Task: estimate the PBEsol result for CoIrRuTa (space group Pmmm).
Answer: formation energy -0.4 eV/atom

Task: estimate the PBEsol result for Nb4C3Hf (space group P6_3/mmc) (-1.5% biaxial strain parallel to (0001)).
Answer: density of states within about 0.4 eV of the Fermi level 0.540 states/eV per atom, energy relative to the unstrained cell 10.14 meV/atom and mean in-plane stress, positive in tension -7.819 GPa

Q: What does SevenNet-0 (machine-learned potential) give for PbSiC2 (space group R3m)?
A: The lowest optical phonon at the zone centre (negative if imaginary) is 139.1 cm⁻¹.

Task: estimate the PET-OMAD-S+D3(BJ) (machine-learned potential) result for ordered Hg0.5Zn0.5Se (space group P6_3mc) (ordered P3m1 structure with 50% unlike-atom pairs).
Answer: volume 25 Å³/atom

Q: What does r2SCAN give for TiVO4 (space group P21/c) (-1% biaxial strain in the (001) plane)?
A: The longest distance from O to its first shell of neighbours is 1.972 Å and the strain normal to the (001) plane is 0.827 %.

Q: What does PET-OMat-S (machine-learned potential) give for a sheet of WNbS3Se (+1.5% uniaxial strain in its plane, at right angles to a shortest lattice vector, other dimensions held)?
A: The energy relative to the unstrained cell is 2.221 meV/atom and the uniaxial stress, positive in tension is 1.501 N/m.

Q: What does PBEsol give for MnZnS2 (space group Cm)?
A: The hole mass (harmonic mean over directions) is 1.354 m_e and the largest spin moment on one atom is 3.991 μB.

Task: estimate the PET-OMat-S (machine-learned potential) result for RbCuInN2 (space group P-4m2).
Answer: volume 20 Å³/atom